DFT results

r2SCAN gives a neutral Sb vacancy in Au4GaSnSb2 in I4/mmm (32-atom supercell) a mean outward displacement of first-shell atoms from the defect site of -0.496 Å and a largest displacement magnitude among host-lattice atoms of 1.205 Å.
r2SCAN predicts that a neutral Al-on-Ni antisite defect (4-fold site) in YNi2Al2 in I4/mmm (30-atom supercell) has a mean outward displacement of first-shell atoms from the defect site of 0.149 Å and a largest displacement magnitude among host-lattice atoms of 0.165 Å.
r2SCAN gives a neutral Co vacancy in CoNi3Cu4 in Cmm2 (32-atom supercell) a mean outward displacement of first-shell atoms from the defect site of -0.027 Å and a largest displacement magnitude among host-lattice atoms of 0.136 Å.
r2SCAN gives a neutral Y vacancy in YRuIn3 in Pm-3m (30-atom cell) a mean outward displacement of first-shell atoms from the defect site of -0.116 Å and a largest displacement magnitude among host-lattice atoms of 0.273 Å.
r2SCAN predicts that a neutral F vacancy (site 3 of 3) in CuZnF5 in C2/c (28-atom supercell) (remark: not the ground state) has a mean outward displacement of first-shell atoms from the defect site of 0.191 Å and a largest displacement magnitude among host-lattice atoms of 0.360 Å.
r2SCAN predicts that a neutral Ba-on-Ga antisite defect (site 2 of 5) in ordered BaIn0.5Ga3.5 in P-4m2 (30-atom supercell) has a mean outward displacement of first-shell atoms from the defect site of 0.327 Å and a largest displacement magnitude among host-lattice atoms of 0.370 Å.
r2SCAN gives a neutral Ir vacancy in IrPd7 in Fm-3m (32-atom cell) a mean outward displacement of first-shell atoms from the defect site of 0.006 Å and a largest displacement magnitude among host-lattice atoms of 0.006 Å.
r2SCAN gives a neutral S-on-C antisite defect in V4C2PS in P-6m2 (32-atom supercell) a mean outward displacement of first-shell atoms from the defect site of 0.214 Å and a largest displacement magnitude among host-lattice atoms of 0.290 Å.
r2SCAN gives a neutral N vacancy in Hf2Ti2C3N in R-3m (32-atom cell) a mean outward displacement of first-shell atoms from the defect site of 0.083 Å and a largest displacement magnitude among host-lattice atoms of 0.087 Å.
r2SCAN gives a neutral Zn vacancy (site 2 of 4) in MgZn2S2Se in P3m1 (48-atom cell) a mean outward displacement of first-shell atoms from the defect site of -0.019 Å and a largest displacement magnitude among host-lattice atoms of 0.263 Å.
r2SCAN gives a neutral Si vacancy in HfGe2SiO8 in Pm (48-atom cell) a mean outward displacement of first-shell atoms from the defect site of 0.261 Å and a largest displacement magnitude among host-lattice atoms of 0.430 Å.
PBEsol predicts that a neutral Fe-on-Pt antisite defect in Fe9Pt2Ni in P4/mmm (48-atom supercell) has a mean outward displacement of first-shell atoms from the defect site of -0.041 Å and a largest displacement magnitude among host-lattice atoms of 0.061 Å.
r2SCAN gives a neutral Be vacancy in BeHg3Se2Te2 in Pmm2 (32-atom cell) a mean outward displacement of first-shell atoms from the defect site of 0.118 Å and a largest displacement magnitude among host-lattice atoms of 0.378 Å.
PBEsol predicts that a neutral Ca vacancy in NaCaCrH6 in F-43m (36-atom cell) has a mean outward displacement of first-shell atoms from the defect site of 0.279 Å and a largest displacement magnitude among host-lattice atoms of 0.282 Å.
r2SCAN predicts that a neutral Sn-on-Ni antisite defect in Ni3Sn7 in Im-3m (40-atom supercell) has a mean outward displacement of first-shell atoms from the defect site of 0.247 Å and a largest displacement magnitude among host-lattice atoms of 0.325 Å.
r2SCAN gives a neutral Ti vacancy (site 2 of 2) in ordered Zr0.4Ti0.6C in R-3m (40-atom supercell) a mean outward displacement of first-shell atoms from the defect site of 0.079 Å and a largest displacement magnitude among host-lattice atoms of 0.084 Å.
r2SCAN gives a neutral Al vacancy (site 1 of 2) in In2AlN3 in R3 (24-atom cell) a mean outward displacement of first-shell atoms from the defect site of 0.378 Å and a largest displacement magnitude among host-lattice atoms of 0.473 Å.
r2SCAN gives a neutral Y-on-Hf antisite defect in Y2HfN3 in P-3m1 (24-atom supercell) a mean outward displacement of first-shell atoms from the defect site of 0.086 Å and a largest displacement magnitude among host-lattice atoms of 0.086 Å.
r2SCAN predicts that a neutral Rh-on-Hf antisite in HfRhNiSn in F-43m (32-atom cell) has a mean outward displacement of first-shell atoms from the defect site of 0.083 Å and a largest displacement magnitude among host-lattice atoms of 0.117 Å.
r2SCAN gives a neutral W vacancy (site 1 of 2) in ordered Ta0.5Nb0.5WCo6 in P3m1 (48-atom supercell) a mean outward displacement of first-shell atoms from the defect site of -0.056 Å and a largest displacement magnitude among host-lattice atoms of 0.118 Å.
r2SCAN gives a neutral Zn vacancy (site 3 of 3) in La2CuZn4Al3 in P-4m2 (30-atom supercell) a mean outward displacement of first-shell atoms from the defect site of -0.276 Å and a largest displacement magnitude among host-lattice atoms of 0.490 Å.
r2SCAN predicts that a neutral Ir vacancy in IrB in P63/mmc (32-atom cell) has a mean outward displacement of first-shell atoms from the defect site of 0.052 Å and a largest displacement magnitude among host-lattice atoms of 0.053 Å.
r2SCAN predicts that a neutral Cu vacancy in SrCuAs in I41md (54-atom supercell) has a mean outward displacement of first-shell atoms from the defect site of 0.107 Å and a largest displacement magnitude among host-lattice atoms of 0.129 Å.
r2SCAN gives a neutral In vacancy (site 3 of 3) in In5GaP6 in C222 (24-atom supercell) a mean outward displacement of first-shell atoms from the defect site of -0.038 Å and a largest displacement magnitude among host-lattice atoms of 0.113 Å.
r2SCAN gives a neutral Pd vacancy (6-fold site) in Pd5Se8 in I-4m2 (26-atom supercell) a mean outward displacement of first-shell atoms from the defect site of -0.116 Å and a largest displacement magnitude among host-lattice atoms of 0.632 Å.
r2SCAN gives a neutral Zr vacancy (13-fold site) in Zr6RhSb2 in P31m (27-atom supercell) a mean outward displacement of first-shell atoms from the defect site of -0.011 Å and a largest displacement magnitude among host-lattice atoms of 0.101 Å.
r2SCAN gives a neutral Cu vacancy in Ni3CuAl4 in Im-3m (32-atom supercell) a mean outward displacement of first-shell atoms from the defect site of -0.073 Å and a largest displacement magnitude among host-lattice atoms of 0.073 Å.
r2SCAN gives a neutral K vacancy in K2VFCl4 in P4/mmm (32-atom cell) a mean outward displacement of first-shell atoms from the defect site of 0.007 Å and a largest displacement magnitude among host-lattice atoms of 0.213 Å.
r²SCAN+D3(BJ) predicts that a neutral Se-on-Te antisite in Mo2Se3Te in Pm (24-atom cell) has a mean outward displacement of first-shell atoms from the defect site of -0.021 Å and a largest displacement magnitude among host-lattice atoms of 0.058 Å.
r2SCAN gives a neutral Sr vacancy (site 1 of 2) in Sr3HfV2O9 in P-3m1 (30-atom supercell) a mean outward displacement of first-shell atoms from the defect site of 0.039 Å and a largest displacement magnitude among host-lattice atoms of 0.155 Å.
r2SCAN predicts that a neutral Cs vacancy in Cs2TcCl4I2 in I4/mmm (36-atom supercell) has a mean outward displacement of first-shell atoms from the defect site of -0.043 Å and a largest displacement magnitude among host-lattice atoms of 0.169 Å.
PBEsol gives a neutral Al-on-Mo antisite defect (site 3 of 3) in Mo3Co2PtAl2 in Pm (32-atom supercell) a mean outward displacement of first-shell atoms from the defect site of -0.015 Å and a largest displacement magnitude among host-lattice atoms of 0.143 Å.